compound, symmetry, system, method, result
PrH2, Fm-3m, -, the free ion's multiplets, theoretical free-ion effective moment per f ion at 300 K 3.6 μ_B
Pd6HfO8, "Fm-3m, No. 225", "gap: HSE06, wavelength: 270, period: 109, width: 33, height: 163", "Meep, on r2SCAN with the gap of HSE06", 270 nm extinction ratio as a wire-grid polarizer 39.8 dB; transmittance of the wire-grid polariser at a wavelength of 270 nm 42 %
Sc5MgOs4, P4/m, -, GGA-PBEsol, shear modulus G 60 GPa; modulus of elasticity 158 GPa
Ac2BeO4, P21/c, -, HSE06 hybrid DFT, theoretical band gap 5.5 eV
Re8CuAl5, "P4mm, No. 99", -, r2SCAN meta-GGA, volume per atom 14 Å3/atom
Y4GaS3, "R-3m, No. 166", -, GGA-PBEsol, bulk elastic modulus 90 GPa
TaS3, C2/m, -, r2SCAN+rVV10, "signed spin polarisation of the current (majority +, minority −) 0.00 %; Fermi velocity (RMS average) 5.58 10⁵ m/s; minimum plasma frequency over all directions 0.36 eV; ρλ figure of merit 66.1 10⁻¹⁶ Ω m²; resistivity times electron mean free path along the axis where the product is smallest 23.3 10⁻¹⁶ Ω m²; ω_p (E ∥ a) 0.61 eV"
K2Ca6Si4O15, "P2/c, No. 13", -, Boltzmann equation in r2SCAN, "relative coherence contribution to the lattice thermal conductivity at 300 K (BTE, r2SCAN) 27.00 %; mean relative phonon linewidth at 300 K (BTE, r2SCAN) 2.30 %"
ScGa2RhO6, "Cm, No. 8", -, HSE06 hybrid DFT, "κ_L along a at 300 K (HSE06, BTE) 19.72 W m-1 K-1; HSE06 phonon thermal conductivity in the b direction at 300 K from Boltzmann transport theory 50.01 W m-1 K-1; κ_L along c at 300 K (HSE06, phonon BTE) 25.46 W m-1 K-1; phonon mean free path at 50% cumulative lattice thermal conductivity at 300 K (BTE, HSE06) 112.3 nm; mean phonon thermal conductivity κ_ph at 300 K for isotopically pure material (Boltzmann transport, HSE06) 32.28 W m-1 K-1; relative weight of the four-phonon channel in the scattering of phonons that carry heat, from HSE06-based Boltzmann transport at 300 K 3.9 %"
LaGaGeO5, "Pbam, No. 55", -, G0W0 from r2SCAN, theoretical difference between the direct and fundamental G0W0 band gaps without excitonic effects 0.18 eV
Mg5ZrTa2N8, "P-1, No. 2", -, "r2SCAN with the gap of HSE06, with independent particles", k_film(193 nm) 1.25; film n at 193 nm 2.19
AgCu2TaS4, "P-42m, No. 111", -, r2SCAN+rVV10, E_f -0.6 eV/atom